Simulation summary

YPdZn (Pnma) | DFT (r2SCAN) | width of the hyperbolic region: 0.00 eV | mean imaginary part of the interband dielectric function from 800 to 2500 nm: 41